Neutral antisite Cd on the Te sublattice in PbCdTe₂ [R3̄m, rhombohedral] (28-atom cell) was studied in DFT (LDA), where its mean outward relaxation of the nearest neighbours around the defect equals -0.007 Å and its maximum host-atom displacement equals 0.122 Å.
Within rev-vdW-DF2, a neutral Mo vacancy defect in WMoTe₄ [P6̄m2, hexagonal] (24-atom cell) is found to have a mean outward relaxation of the nearest neighbours around the defect of -0.069 Å and a maximum host-atom displacement of 0.084 Å.
A neutral Si vacancy defect in Na₂SiO₃ [Cm, monoclinic] (36-atom cell) was studied in DFT-r2SCAN, where its mean outward relaxation of the nearest neighbours around the defect equals -0.214 Å and its maximum host-atom displacement equals 1.486 Å.
Within DFT-PBEsol, a neutral N vacancy defect in cubic GaN (32-atom cell) is found to have a mean outward relaxation of the nearest neighbours around the defect of -0.045 Å and a maximum host-atom displacement of 0.045 Å.
Within DFT-PBEsol, a neutral Au vacancy in RbAu [Pm-3m] (32-atom cell) is found to have a mean outward relaxation of the nearest neighbours around the defect of 0.093 Å and a maximum host-atom displacement of 0.093 Å.
Within DFT-PBE, a neutral S vacancy defect (5-fold site) in hexagonal CuS (36-atom cell) is found to have a mean outward relaxation of the nearest neighbours around the defect of -0.454 Å and a maximum host-atom displacement of 0.596 Å.
A neutral Si vacancy defect (site 12 of 15) in GeSi₁₅ [P3m1, trigonal] (48-atom cell) was studied in DFT-PBEsol, where its mean outward relaxation of the nearest neighbours around the defect equals -0.394 Å and its maximum host-atom displacement equals 0.407 Å.
Within DFT-PBEsol, neutral antisite Zn on the Hg sublattice in Zn₂HgSeTe₂ [P3m1, trigonal] (24-atom cell) is found to have a mean outward relaxation of the nearest neighbours around the defect of -0.156 Å and a maximum host-atom displacement of 0.187 Å.
Within DFT-PBEsol, a neutral Ti vacancy defect in TiNiSi₂ [Pmmn, orthorhombic] (32-atom cell) is found to have a mean outward relaxation of the nearest neighbours around the defect of -0.104 Å and a maximum host-atom displacement of 0.331 Å.
A neutral Al vacancy defect (site 1 of 3) in D023 ZrAl₃ [I4/mmm, tetragonal] (40-atom cell) was studied in DFT-PBEsol, where its mean outward relaxation of the nearest neighbours around the defect equals -0.029 Å and its maximum host-atom displacement equals 0.081 Å.
Within PBE+D3(BJ), a neutral Se vacancy defect (next to 3 Hf) in HfSn₂S₄Se₂ [P3m1, trigonal] (36-atom cell) is found to have a mean outward relaxation of the nearest neighbours around the defect of 0.065 Å and a maximum host-atom displacement of 0.066 Å.
A neutral Cd vacancy defect (site 1 of 3) in CdZnO₂ [P3m1, trigonal] (36-atom cell) was studied in DFT-PBEsol, where its mean outward relaxation of the nearest neighbours around the defect equals 0.040 Å and its maximum host-atom displacement equals 0.195 Å.
Neutral antisite Ca on the Sr sublattice in Sr₂CaTa₃O₉ [P4/mmm, tetragonal] (30-atom cell) was studied in DFT-PBEsol, where its mean outward relaxation of the nearest neighbours around the defect equals -0.015 Å and its maximum host-atom displacement equals 0.365 Å.
Within DFT-PBEsol, neutral antisite Fe on the Co sublattice in Co₃Fe [Pm3̄m, cubic] (32-atom cell) is found to have a mean outward relaxation of the nearest neighbours around the defect of 0.016 Å and a maximum host-atom displacement of 0.030 Å.
A neutral Sb vacancy defect in CsMnSb [P4/nmm, tetragonal] (24-atom cell) was studied in DFT-PBEsol, where its mean outward relaxation of the nearest neighbours around the defect equals -0.261 Å and its maximum host-atom displacement equals 0.329 Å.
A neutral Se vacancy defect in Hg₂SeS [P4̄m2, tetragonal] (32-atom cell) was studied in DFT (LDA), where its mean outward relaxation of the nearest neighbours around the defect equals -0.686 Å and its maximum host-atom displacement equals 0.686 Å.
Within DFT-r2SCAN, a neutral Sn vacancy defect (site 2 of 2) in AgCu₅Sn₂ [Pmm2, orthorhombic] (32-atom cell) is found to have a mean outward relaxation of the nearest neighbours around the defect of -0.092 Å and a maximum host-atom displacement of 0.140 Å.
A neutral P vacancy defect in GaP (32-atom cell) was studied in DFT-PBEsol, where its mean outward relaxation of the nearest neighbours around the defect equals -0.194 Å and its maximum host-atom displacement equals 0.194 Å.
A neutral O vacancy defect (site 2 of 3) in Mg₄H₂O₅ [P3̄m1, trigonal] (44-atom cell) was studied in PBE+D3(BJ), where its mean outward relaxation of the nearest neighbours around the defect equals -0.951 Å and its maximum host-atom displacement equals 0.951 Å.
Within DFT-PBE, a neutral Ti vacancy in NaTiSi2O6 [C2/c] (40-atom cell) is found to have a mean outward relaxation of the nearest neighbours around the defect of 0.147 Å and a maximum host-atom displacement of 0.652 Å.
A neutral In vacancy defect in InAlB₂P₄ [R3m, rhombohedral] (32-atom cell) was studied in DFT-r2SCAN, where its mean outward relaxation of the nearest neighbours around the defect equals -0.522 Å and its maximum host-atom displacement equals 0.740 Å.
A neutral Ru-on-Al antisite in B2 RuAl [Pm-3m] (32-atom cell) was studied in DFT-r2SCAN, where its mean outward relaxation of the nearest neighbours around the defect equals -0.004 Å and its maximum host-atom displacement equals 0.019 Å.
A neutral Ta vacancy defect (site 2 of 5) in Ta₅NbC₃ [P1, triclinic] (36-atom cell) was studied in DFT-r2SCAN, where its mean outward relaxation of the nearest neighbours around the defect equals 0.065 Å and its maximum host-atom displacement equals 0.089 Å.
Within DFT-PBEsol, a neutral Mo vacancy in NbMoN2 [P-6m2] (36-atom cell) is found to have a mean outward relaxation of the nearest neighbours around the defect of 0.070 Å and a maximum host-atom displacement of 0.120 Å.